Simulation summary

AlH3(NMe3) adsorbed on bare Ir(111), not dissociated, surface concentration 0.98E14 cm-2 / r²SCAN+rVV10 (remark: at best metastable, as a reacted form is lower in r2SCAN+rVV10) / shortest interfacial H-Ir bond, adsorbate H to substrate Ir 2.39 angstrom / maximum change in Al–N bond length upon adsorption 0.035 angstrom / maximum change in C–H bond length upon adsorption 0.015 angstrom